Computed values

Task: estimate the r2SCAN+rVV10 result for the reaction O-H* + Si(nPr)Cl3 → O-SiCl3* + C3H8 (first ligand exchange) on α-cristobalite SiO₂(101) surface with a single-silanol density of 4.9 nm⁻² (periodic surface cell, 1.63 nm²).
Answer: r(Si-O), bond formed, in the product geometry 1.59 Å